Calculated properties

* HfS2 (space group P6_3/mmc): rev-vdW-DF2 heat of formation -1.51 eV atom⁻¹
* MnAsTe2 (space group P-3m1), (3,3) superlattice: GGA-PBEsol heat of formation 0.07 eV atom⁻¹
* CrHfCN (space group I-4m2), (1,1) superlattice: SevenNet-l3i5 (machine-learned potential) heat of formation -0.69 eV atom⁻¹
* Ti2Tc2NiPdAl2 (space group P-4m2), (2,2) superlattice: r²SCAN heat of formation -0.66 eV atom⁻¹
* HfGe (space group Pnma): SevenNet-l3i5 (machine-learned potential) heat of formation -0.66 eV atom⁻¹
* CsMnBr3 (space group P6_3/mmc): r2SCAN+rVV10 (remark: not the ground state) heat of formation -1.82 eV atom⁻¹
* PNCl2 (space group Cmc2_1): r2SCAN+D3(BJ) heat of formation -0.79 eV atom⁻¹; vs experiment: P4N4Cl8 (phase not stated): formation enthalpy -259.2 kcal/mol (relative to white phosphorus)
* In3Ga3As2Sb4 (space group C222), (1,1) superlattice: r2SCAN+SOC (remark: doubtful: it includes the strain energy of another functional's geometry) heat of formation 0.03 eV atom⁻¹
* Ti2GaC (space group R3m): HSE (remark: doubtful: it includes the strain energy of another functional's geometry) heat of formation -0.87 eV atom⁻¹
* Pd2AlSn (space group Pmc21), 1 + 1 superlattice: SOGGA11 (remark: doubtful: it includes the strain energy of another functional's geometry) heat of formation -0.70 eV atom⁻¹
* ZrTiSe2S2 (space group P2/m), 2 + 2 superlattice: r2SCAN+D3(BJ) heat of formation -1.56 eV atom⁻¹
* Pd2CuNiIn4Bi2 (space group P3m1), (2,2) superlattice: GGA-PBEsol heat of formation -0.15 eV atom⁻¹